DFT results

substitutional N at the O site with added H near the interface between amorphous Al2O3 and bixbyite In2O3(001), 7.2 Å into the bixbyite In2O3 from interface 1 / HSE (remark: one site in one model; shallow levels aren't counted; the passivant doesn't stay bonded at the defect) / stable charge state with the Fermi level at the valence band maximum of bixbyite In2O3 4 e / ground-state defect charge q for εF at the conduction-band minimum of In2O3 (bixbyite) 0.00 e